HCOOH(ads) → HCOO(ads) + H(ads) on Ru(0001) at a PhEt precoverage of 1.3 nm⁻², 1.59 nm² cell, PhEt: ethylbenzene by rev-vdW-DF2 (remark: this method missed its lab check on clean surfaces' barriers) -> activation barrier from the adsorbed reactant 0.20 eV, reverse activation barrier from the separately adsorbed products 1.44 eV